Computed values

[PBEsol+SOC] InNi6Sb (P-6m2, hexagonal) (remark: doubtful: it includes the strain energy of another functional's geometry): excess enthalpy over a mechanical mixture of P63/mmc Ni3In and P63/mmc Ni3Sb = -24.33 meV per atom
[HSE06] MoCaAsO6 (P312, trigonal): calculated Eg = 1.6 eV
[HSE06] zinc-blende indium monoantimonide (F-43m, cubic): calculated Eg = 0.3 eV [experimental value: band gap = 0.17 eV (sphalerite, 300 K, direct)]
[PET-OMat-S (machine-learned potential)] ScMgSe2 (P4/mmm, tetragonal): E_f = -1.4 eV per atom
[r²SCAN] AlGa3As3N (R3m, rhombohedral): calculated density = 4.992 g cm⁻³, average nearest-neighbor distance = 2.247 Å, lattice parameter a = 3.833 Å, unit-cell parameter c = 37.24 Å, average of the 4 shortest interatomic distances from the N site = 2.171 Å
[r²SCAN] AlB3N4 (P-4m2, tetragonal) (remark: without LO-TO splitting): highest-frequency Γ mode without LO–TO splitting = 1183 cm^-1
[MS-B86bl] Lu4CS2 (Cmmm, orthorhombic): density of states N(E) averaged over approximately EF ± 0.2 eV = 0.378 states/eV per atom
[HSE06] ZrSc2N3 (Immm, orthorhombic), -0.5% uniaxial strain along [010] (remark: without LO-TO splitting): highest-frequency Γ mode without LO–TO splitting = 562 cm^-1
[PET-OMAD-S (machine-learned potential)] Au2Ti3Ta (Amm2, orthorhombic): volume = 17 A^3/atom
[mBJ] TlLiCl2 (Cmcm, orthorhombic), -3% biaxial strain in the (010) plane: calculated direct gap Eg,dir = 4.499 eV
[HSE06] SnPb2Se2Te (P3m1, trigonal): E_f = -0.5 eV per atom
[RPA@r2SCAN] Sc2Se (P-3m1, trigonal): E_f = -1.1 eV per atom